Simulation summary

A sheet of PdTe2 (-1% biaxial strain in its plane) was studied in r²SCAN, where its lowest zone-center optical phonon frequency (negative if imaginary) equals 65.32 cm^-1.
TlGaAs₂ in #123 was studied in GGA-PBEsol, where its volumetric mass density equals 8.003 g/cm3, its ⟨dNN⟩ equals 2.776 angstrom, its cell length a equals 3.598 angstrom, its cell parameter along the c axis equals 6.796 angstrom and its average Ga-site bond length (8 nearest neighbors) equals 2.828 angstrom.